DFT results

At the DFT (r2SCAN) level, an O atom (bonded to 2 In, 1 Ga and 1 Zn; 3.99 Å from the defect) at an O vacancy holding one H (charge +1; as H on metal; the missing O was bonded to 2 Ga and 2 Zn; nearest metals Ga at 1.8 Å, Ga at 1.9 Å, Zn at 2.6 Å, Zn at 3.3 Å and Zn at 3.6 Å) in low-density amorphous InGaZnO4 (5.24 g/cm³) (remark: not checked against measurements; a learned potential made the glass; without the cell's charged background, about 0.2 eV higher per unit of positive charge; with the core hole its sign may differ) shows an initial-state chemical shift of the O 1s binding energy from its mean in the defect-free film of 0.69 eV and a change in the atom's initial-state O 1s binding energy on introducing the defect of -0.09 eV. According to DD-r²SCAN, a vacant As site in cubic gallium arsenide (overall spin moment 1 μB when the defect charge is 0, 0 μB when it is -1) (remark: one charge is never the lowest (negative U); such values missed their lab check) has a reorganization energy in charge state -1, from the optimized geometry of charge state 0 of 0.68 eV. According to r²SCAN+rVV10 on rescaled rev-vdW-DF2 geometries, substitutional Ag at a site 2.2 Å below the Ta(110) surface (remark: the same calculation in rev-vdW-DF2 missed its lab check on pure metals) has an E_f(Ag_Ta) with respect to solid Ag and Ta of 1.33 eV and an E_seg (vs. equivalent site 4.6 Å deep, negative when this site is preferred) of 0.58 eV. According to HSE06 (partly with r²SCAN force constants) + T-matrix and Boltzmann transport, interstitial Mg in 4H-silicon carbide (P63mc) (4H host, 1×10²⁰ defects per cm³ in charge state +2, single-mode RTA at 300 K, scattering by free electrons and holes omitted) (remark: the same calculation in r2SCAN missed its lab check on dopants that give free carriers; the defect's scattering is probably a little low; from a small supercell, whose images affect the defect strongly) has a frequency below which phonons carry 50% of the heat of 3.8 THz and a Λph at 50% cumulative κph of 1100 nm. At the ωB97X-D3(BJ) level, gaseous Hf(SiH3)Cl3 (name: trichloro(silyl)hafnium) shows a Hirshfeld partial charge on hafnium of 0.60 e, a q_Hirshfeld(SiH3) of -0.12 e and a Hirshfeld charge q(Cl) per atom of -0.16 e. At the HSE06 on r²SCAN geometries level, a recoiling Si atom in Si (Fd-3m) (bonded to 4 Si, 144-atom cell at 0 K, kicked about 3° off [110], 37° from pointing at a bonded neighbour, on a line that passes 0.2 Å from the Si atom 3.8 Å ahead, one trajectory after a recoil of 14.3 eV) (remark: not checked against measurements) shows an excess potential energy ΔE_pot over the pristine lattice at the trajectory's highest-energy snapshot of 12.99 eV. At the r²SCAN-D4/SMD//B3LYP-D4 with no outer waters level, the aqueous conversion of [Zn(C3H4N2)2(H2O)4]²⁺ (octahedral, singlet, ligand bound by 2 ring N, protonated at ring N ×2) to [Zn(C3H4N2)2(H2O)3]²⁺ (trigonal bipyramidal, singlet, ligand bound by 2 ring N, protonated at ring N ×2) (balanced by liquid water; ligand, in any protonation state: imidazole) (remark: not checked against measurements) shows a standard Gibbs free energy change at 25 °C of -3.1 kJ mol⁻¹. At the r²SCAN+rVV10 level, the band of the Ta-O stretch of OH bonded to Ta (the higher in wavenumber of 2 such; 3 modes per cell) on amorphous Ta2O5 with 4.7 OH/nm² (cell area 1.3 nm²) (remark: one small patch, and a learned potential made the glass) shows an average length of the stretching bonds of 1.901 Å, a Cartesian IFC between the bonded atoms in the bond direction of 22.9 eV/Å² and a share of the assigned vibration in the band of 75 %. At the harmonic transition-state theory on rev-vdW-DF2 level, the reaction Ni(CH3CH(CH2)NC(CH3)NCH(CH3)CH3)(iPr-amd)* → Ni(iPr-amd)* + CH3CH(CH2)NC(CH3)NCH(CH3)CH3* on Al/Ni-terminated NiAl(110) (iPr-amd: N,N'-diisopropylacetamidinate) (remark: this method missed its lab check on barriers) shows a base-10 logarithm of the forward reaction rate constant in s⁻¹ at 200 °C of 9.3, a base-10 logarithm of the forward reaction rate constant in s⁻¹ at 300 °C of 10.0, a base-10 logarithm of the forward reaction rate constant in s⁻¹ at 400 °C of 10.4 and a log10 of the reverse rate constant in s⁻¹ at 300 °C, per site at unit coverages of 7.1. According to rev-vdW-DF2, CH3CH2C_ads → CH3CHC_ads + H_ads on silicon-terminated NiSi2(111) has a length of the breaking C-H bond in the transition state of 1.58 Å, an abs(ν_imag) at the TS, rigid slab of 958 cm⁻¹, a net Bader charge of the adsorbate at the transition state of -1.59 e and a ZPE(TS) − ZPE(reactant state) of -0.17 eV. According to DFT (LDA), lanthanum and molybdenum co-doped ZrO2, monoclinic P21/c polymorph, 6.25% and 3.12% of cation sites respectively (unstressed, disorder represented by a single Zr29La2MoO64 quasirandom cell) (remark: not checked against measurements) has a ⟨ε∞⟩ of 5.44. According to ωB97M-V/C-PCM//B3LYP-D4, the aqueous Si(OH)3-SnH3 + HF reaction (Si–Sn cleavage, SiGeSn cluster model) (microsolvated by 3 extra waters, 1 mol/L etchant, associative route) (remark: this method missed its lab check; the change with temperature is unreliable) has a log₁₀(k_TST/s⁻¹) per bond (80 °C, [etchant] = 1 M) of 2.3. At the r²SCAN with HSE06 band edges level, S on O's site in α-Ga2O3 (R-3c) (with the pure elements as reservoirs) (remark: not checked against measurements) shows an energy of defect formation with the Fermi level at the gap centre of 4.69 eV and a preferred defect charge q with the electron chemical potential at mid-gap of 0.00 e. At the RPBE//rev-vdW-DF2 level, the reaction Mo(C2H5)Cp2Cl* → Mo(C2H4)Cp2Cl* + H* on Mo(110) (remark: this method puts whole depositions too far uphill) shows a ΔrE for separately adsorbed species of -0.85 eV. According to DFT (LDA), polar orthorhombic (space group No. 29) Hf0.5Zr0.5O2 co-substituted with Al (6.25% of cation sites) and Ga (6.25% of cation sites) plus compensating O-site vacancies (3.12% of O sites) (unstressed, disorder represented by a single Hf14Zr14Al2Ga2O62 quasirandom cell) (remark: not checked against measurements) has a ⟨ε∞⟩ of 5.10. At the DFT (r2SCAN) level, an isolated K atom dissolved interstitially in a-C:H (H atomic fraction 36%) (charge state 0, averaged over the lowest-energy site in each cell) (remark: the glass is a bond-switching model; charge or spin leaves the guest in some cells; an electronic state is unsure) shows a QB(K) of 0.84 e and a M_tot of 1 μB.